{"formula": "Ru(0001) with a terrace F coverage of 4.0 nm⁻²", "case": "etch step *RuO + *F → RuOF(g) (the Ru is an adatom, and takes F from the terrace), 1.01 nm² surface cell", "xc": "r²SCAN+rVV10", "remark": "a structure isn't fully relaxed", "net Bader charge on the reacting F atom at the saddle point [e]": -0.67}
{"formula": "fluorinated α-Al₂O₃(0001) with 15.3 F/nm²", "case": "ligand transfer F* + Al(CH3)3 → CH3* + AlF(CH3)2, which hands CH3 to a top Al atom (originally bonded to 3 O and 3 F), 1.37 nm² surface cell", "xc": "r²SCAN+rVV10", "net Bader charge on the reacting F atom at the saddle point [e]": -0.95, "net Bader charge on the reacting C atom at the saddle point [e]": -0.94}